Calculated properties

* Co4 Ga3 Mn1 in R-3m, biaxially strained by -3.6% in the (0001) plane: SevenNet-0 (machine-learned potential) total energy per atom referenced to zero strain 37.28 meV atom⁻¹, average in-plane normal stress (+ tensile, − compressive) -14.08 GPa
* Ag1 Cu5 in P4/mmm, ε_[110] = -0.75%, uniaxial: r2SCAN+SOC (remark: doubtful: the k-mesh, or the interpolation on it, may be too coarse) total energy per atom referenced to zero strain 0.256 meV atom⁻¹, uniaxial stress σ (positive in tension) -0.641 GPa
* Pd3 Pt2 in I4/mmm, biaxially strained by +1.5% in the (110) plane: EAM (force field) total energy per atom referenced to zero strain 3.772 meV atom⁻¹, average in-plane normal stress (+ tensile, − compressive) 2.601 GPa
* Br5 Cl1 Cs2 Li4 in I-42m, +2.4% [100]/[001] shear strain: PET-MAD-S 1.6 (machine-learned potential) total energy per atom referenced to zero strain 0.690 meV atom⁻¹, σ_shear 0.315 GPa
* MgCd3Zn2Se6 in P3m1, +0.8% biaxial strain in the (11-20) plane: PET-OMat-S (machine-learned potential) total energy per atom referenced to zero strain 0.822 meV atom⁻¹, average in-plane normal stress (+ tensile, − compressive) 0.607 GPa
* Cd1 Se2 Zn1 in P-4m2, biaxially strained by +2% in the (001) plane: DFT-LDA total energy per atom referenced to zero strain 3.679 meV atom⁻¹, average in-plane normal stress (+ tensile, − compressive) 1.196 GPa
* Be4 O3 S1 in Amm2, biaxially strained by -2% in the (001) plane: optB86b-vdW total energy per atom referenced to zero strain 7.790 meV atom⁻¹, average in-plane normal stress (+ tensile, − compressive) -6.866 GPa
* Be1 Te2 Zn1 in R3m, biaxially strained by +2.4% in the (0001) plane: PBEsol+D3(BJ) total energy per atom referenced to zero strain 9.786 meV atom⁻¹, average in-plane normal stress (+ tensile, − compressive) 2.775 GPa
* Li6 S2 Se1 in I4/mmm, biaxially strained by -0.75% in the (001) plane: PET-OMAD-S+D3(BJ) (machine-learned potential) total energy per atom referenced to zero strain 0.505 meV atom⁻¹, average in-plane normal stress (+ tensile, − compressive) -0.738 GPa
* D022 VPd3, biaxially strained by +1% in the (001) plane: HISS (remark: doubtful) total energy per atom referenced to zero strain 1.671 meV atom⁻¹, average in-plane normal stress (+ tensile, − compressive) 1.724 GPa
* Mg2SiO4 (magnesium orthosilicate) in Cmc2_1, ε_biax = +2.4% in the (001) plane, all other strains zero: SevenNet-l3i5 (machine-learned potential) total energy per atom referenced to zero strain 10.95 meV atom⁻¹, average in-plane normal stress (+ tensile, − compressive) 7.494 GPa
* Al1 As3 B1 Ga1 in P3m1, biaxially strained by +3% in the (0001) plane: r²SCAN total energy per atom referenced to zero strain 19.13 meV atom⁻¹, average in-plane normal stress (+ tensile, − compressive) 4.906 GPa